DFT results

When a Pd substitutional on Au (Pd(Au)) (site 2 of 3) in AlGa3Au4La2 [C222, no. 21] (1 in 12) is calculated with MACE-MPA-0 (machine-learned potential), the substitutional energy is -0.33 eV.

When Ga3Mn [P42/mnm, no. 136] is calculated with r²SCAN, the lowest Γ-point phonon frequency excluding acoustic modes (imaginary reported as negative) is 60.27 cm⁻¹.

We ran optPBE-vdW on a film, in (100) orientation, of PdK2S2 (about 9 Å thick) and found that its calculated E_gap is 0.00 eV.

When a neutral H interstitial in PtInF6 [P-1] (32-atom cell) is calculated with DFT-LDA, the density of states N(E) averaged over approximately EF ± 0.4 eV is 0.265 states/eV per atom.

We ran vdW-DF2 on Fe5Al4Si [P4/mmm] (remark: doubtful: it includes the strain energy of another functional's geometry) and found that its E_f is -0.30 eV atom⁻¹.

When an isolated sheet of Sb2CrS6 [C2/m, no. 12] (2 layers) is calculated with BEEF-vdW, the density of states N(E) averaged over approximately EF ± 0.2 eV is 0.360 states/eV per atom, the spin polarization P close to the Fermi level is -31.96 % and the max. atomic spin moment ms is 2.658 μ_B.

We ran HSEsol on an isolated sheet of SnMgSi2O6 [R3, no. 146] (2 layers) (remark: doubtful) and found that its electron affinity (EA) is 0.62 eV.

When a (101)-oriented surface of CuNb2 [I4/mcm, no. 140] (13.3 Å film) is calculated with v2-sregTM, the work function is 4.23 eV.

When Mn8Si [I4/mmm, no. 139] is calculated with MS0, the density of states N(E) averaged over approximately EF ± 0.4 eV is 0.944 states/eV per atom.

We ran MS-PBEl on CrFePd3Pt3 [Amm2] and found that its density of states N(E) averaged over approximately EF ± 0.4 eV is 0.939 states/eV per atom, its spin polarization P close to the Fermi level is 19.71 % and its max. atomic spin moment ms is 3.500 μ_B.

When a (110) film of Mn4FePtNi4 (about 9 Å thick (on the ordered crystal's own axes)) is calculated with HISS, the magnetization M is 2.39 μB/atom.

When Sn2SbSe4 [Fdd2, no. 43] is calculated with GGA-PBEsol, the calculated E_gap is 0.00 eV.